First-principles data

When rhombohedral Cd1 O3 Sn1 in R3c is calculated with MACE-MPA-0 (machine-learned potential), the heat of formation is -1.56 eV per atom.

We ran DFT-PBEsol on orthorhombic Al1 Ga2 Ru1 Sc3 Zn2 in Amm2 and found that its heat of formation is -0.52 eV per atom.